DFT results

Crystal, Symmetry, Method, Shear modulus [GPa], Young's modulus [GPa]
Sn5Te6, R-3m, r2SCAN, 10, 28